DFT results

| crystal | system | theory | remark | zero-point correction to the forward barrier (with hydrogen) [eV] | zero-point correction to the forward barrier (with deuterium) [eV] | zero-point correction to the reverse barrier (with hydrogen) [eV] | zero-point correction to the reverse barrier (with deuterium) [eV] | zero-point correction to the reaction energy (with hydrogen) [eV] | zero-point correction to the reaction energy (with deuterium) [eV] |
|---|---|---|---|---|---|---|---|---|---|
| N-vacancy defect near the interface between HfO₂ and GaN(0001) | 1.5 Å into the GaN from interface 1, the Ga face, (0001), of GaN against HfO2, total charge +2, reaction: H in the N vacancy → the vacancy + H on a nearby anion | r2SCAN | one path at one site in one model; an end point may not be fully relaxed; the reactants have a lower arrangement; the products have a lower arrangement; only H's modes are counted; not checked against measurements | -0.048 | -0.034 | -0.166 | -0.118 | 0.118 | 0.083 |
| silicon dangling bond with three oxygen back bonds near the interface between SiO₂ and Si(001) (model 3) | 3.6 Å into the amorphous SiO2 from interface 2, total charge 0, reaction: Si-H + H2O → Si-OH + H2 | r2SCAN | one path at one site in one model; only H's modes are counted; not checked against measurements | -0.149 | -0.106 | 0.044 | 0.031 | -0.193 | -0.137 |
| As_2O≡Ga• near Al₂O₃ on cation-terminated In₀.₅Ga₀.₅As(001) | 0.5 Å into the In0.5Ga0.5As from interface 1, the upper cation-terminated (001) face of In0.5Ga0.5As against Al2O3, total charge 0, reaction: Ga-H + H′2 → Ga-H′ + HH′ | r2SCAN | one path at one site in one model; only H's modes are counted; not checked against measurements | 0.017 | 0.012 | 0.010 | 0.007 | 0.007 | 0.005 |
| an O vacancy near the interface of amorphous HfO2 on monolayer WSe2 | 6.3 Å into the amorphous HfO2 from interface 1, total charge 0, reaction: among the atoms of the O vacancy + H2, a step that breaks Hf-O, Hf-O, Hf-O and Hf-H and forms Hf-H and Hf-O | r2SCAN+rVV10 | one path at one site in one model; a more direct path may be much lower; the start was held apart, and is no minimum; the H2 is bound to the site; a doubtful saddle; no saddle lies above both ends; more than one step, with one saddle converged; the start differs between HSE06 and r2SCAN; only H's modes are counted; not checked against measurements | 0.000 | 0.000 | 0.002 | 0.001 | -0.002 | -0.001 |